Computed values

| Crystal | Case | Method | Median heat-carrier MFP [nm] | Median phonon group velocity (heat-carrying modes) [km s⁻¹] | Thermal-conductivity-weighted median phonon lifetime [ps] |
|---|---|---|---|---|---|
| CF-type CaAl2O4 | calculated at 300 K | r2SCAN meta-GGA | 20 | 5.0 | 3.8 |